With DFT-r2SCAN, we obtain for vacancy-mediated migration of La in hexagonal Re in P6$_{3}$/mmc (substitutional on the Re site, paired with V_Re) (remark: not checked against measurements; may not be converged with the cell's size) a solute-vacancy binding energy (positive if they attract) of 2.06 eV.
Calculations on the (N$_{\mathrm{O}}$ + Y$_{\mathrm{Hf}}$) complex in monoclinic HfO$_{2}$ in P2$_{1}$/c (charge -1, spin 1/2, on the O site with 4 Hf at a mean 2.20 Å, about C1 symmetry, nucleus: O with 4 Hf at 2.12 to 2.30 Å, 2.6 Å from the atom with the most spin) with DFT-HSE06 (remark: this charge is never the stable one) yield a net p spin on the atom (in its PAW sphere) of 0.025 electrons.
Calculations on S on C's site next to interstitial N in 4H-SiC in P63mc (on the hexagonal site of C, net spin 0 μB at charge +1 and 1 μB at charge 0, in a metastable form at charge 0) with DFT-HSE06 (remark: one charge is never the lowest (negative U); such values missed their lab check) yield a relaxation energy (charge +1, from the geometry of charge 0) of 0.60 eV, a Huang Rhys factor (charge +1, from the geometry of charge 0) of 10, an effective phonon energy (charge +1, along the +1/0 configuration coordinate) of 54 meV, an effective phonon energy (charge 0, along the +1/0 configuration coordinate) of 42 meV and an emission width at 0 K (hole capture at charge 0) of 0.50 eV.
With r2SCAN+rVV10, we obtain for polar orthorhombic (Pca21) ZrO2 (clamped to the polar phase's (101) plane at -2% biaxial strain, in its own lowest orientation) a mean Bader charge of Zr of 2.69 e and a mean Bader charge of O of -1.34 e.
Calculations on Y-doped Σ5 (310)[001] symmetric tilt grain boundary of bcc Mo (0.78 nm² per solute atom) with DFT-r2SCAN (remark: this method missed its lab check) yield a segregation energy from a substitutional site in bulk Mo (negative if bound) (most stable site) of -1.09 eV.
With r2SCAN+rVV10, we obtain for the band of the Si-O stretch of OH bonded to Si (the higher in wavenumber of 2 such; one mode per cell) at the reacting site before the step O-H* + O-HfCl3* → (O)2HfCl2* + HCl (earlier: HfCl4 binds at O-H and loses Cl as HCl) on amorphous SiO$_{2}$ surface carrying 4.1 × 10¹⁴ OH/cm² (cell area 1.5 nm²) (remark: such values missed their lab check in r2SCAN+rVV10; one small patch, and a learned potential made the glass) a harmonic wavenumber of 1052 cm-1 and a harmonic wavenumber with D in place of H of 1019 cm-1.
With DD-PBE0, we obtain for H_i in a-In-Ga-Zn-O (In:Ga:Zn = 3:1:1) (168-atom supercell, sample 8, E$_{F}$ at the CBM, referenced to ½H$_{2}$) (remark: a learned potential made the glass; not checked against measurements) a formation energy at the most stable site (charge -1, counting only the hydride at -1) of 0.67 eV.
Calculations on the (Sb$_{\mathrm{Ge}}$ + Si$_{\mathrm{Ge}}$) complex in argutite (GeO$_{2}$) (charge +1, atom: O with 1 Si at 1.81 Å, 1 Ge at 1.96 Å and 1 Sb at 1.96 Å, 1.8 Å from the defect) with HSE06 ΔSCF on r2SCAN geometries (remark: such values missed their lab check) yield a core-level O 1s binding-energy shift (relative to the perfect crystal) of 0.70 eV.
With HSE06-D3(BJ), we obtain for the band of the umbrella of CH3 bonded to N (mixed with the antisymmetric deformation of CH3 bonded to N; 7 modes per cell) at the reacting site after the step Hf(NMe2)4 → Hf(NMe2)3* + NMe2* on clean AlN(10$\bar{1}$0) slab (cell area 0.9 nm²) (remark: not checked against measurements; this method's intensities are noisy here, and weak ones by twofold or more; the product may have lower forms) an infrared intensity (per cell, field normal to the surface) of 2.7 km/mol.
Calculations on the etch step (*Si)3Si(OH) + HF(g) + HF(g) → (*Si)3SiF + HF(g) + H2O(g) (HF replacing OH, with a second HF as the proton's relay) on Si(111) surface with each topmost Si atom capped by a single OH (1.15 nm² surface cell) with RPBE//r2SCAN+rVV10 (remark: r2SCAN+rVV10 missed its lab check on barriers; a higher saddle may lie on the way) yield an activation barrier (from the adsorbed state) of 1.16 eV, a transition-state energy (relative to the separated reactants) of 0.34 eV, a reverse barrier (from the adsorbed products) of 1.39 eV and an overall barrier (largest rise from any state to a later one, desorption included) of 1.16 eV.
With DFT-r2SCAN, we obtain for a Zn atom (bonded to 4 O; 3.43 Å from the defect) at an O vacancy holding one H (charge -1; as H on metal; the missing O was bonded to 3 Ga; nearest metals Ga at 1.7 Å, Ga at 1.8 Å, Ga at 2.2 Å, Zn at 2.9 Å and Ga at 3.1 Å) in non-crystalline Ga-Zn oxide of metal composition Ga:Zn = 2:1 (remark: such values missed their lab check; a learned potential made the glass; metals trap two of the electrons) a quadrupole coupling C_Q of ⁶⁷Zn of 22.7 MHz and a field-gradient asymmetry η of 0.31.
With DFT-r2SCAN, we obtain for an H atom (neighbours Ga at 1.54 Å (which has 3 O); nearest O at 2.86 and 2.87 Å) at an O vacancy holding one H (charge 0; as H on metal; the missing O was bonded to 3 Ga; nearest metals Ga at 1.6 Å, Ga at 1.8 Å, Ga at 2.3 Å, Ga at 3.3 Å and Ga at 3.7 Å) in a-Ga$_{2}$O$_{3}$ (remark: not checked against measurements; a learned potential made the glass; this form is never the stable one in HSE06) an isotropic ¹H hyperfine coupling of 101 MHz, a principal ¹H hyperfine value (smallest in size) of 98.0 MHz, a principal ¹H hyperfine value (middle in size) of 100 MHz and a principal ¹H hyperfine value (largest in size) of 105 MHz.
Calculations on lattice diffusion of Te in Rh with DFT-r2SCAN (remark: this method missed its lab check) yield a migration barrier of the pair of substitutional Te and a vacancy on Rh sites of 1.90 eV.
Calculations on Si on Al's site in zinc-blende AlAs in F-43m (charge +1, Td symmetry) with RPBE at r2SCAN's lattice yield a mean distance from Si to 4 As neighbours (for the defect's Si, 64-site cell, one k-point) of 2.401 Å.
With RPBE, we obtain for a N adatom on W(100) (remark: not checked against measurements) an adsorption energy from the free atom (negative if bound) of -6.799 eV.
With optB88-vdW//rev-vdW-DF2, we obtain for the elementary step CH$_{3}$CH$_{2}$I* → C$_{2}$H$_{5}$* + I* on CH$_{2}$CHCHCH$_{2}$-covered Ru(0001) with 2.0 preadsorbed CH$_{2}$CHCHCH$_{2}$ per nm² (surface cell area 1.02 nm²) (remark: the same calculation in rev-vdW-DF2 missed its lab check on clean surfaces' barriers; the barrier may be too low, as DFT didn't follow the whole path; any barrier to entering the layer is left out) an energy of the transition state relative to the gas-phase reactant of -1.08 eV.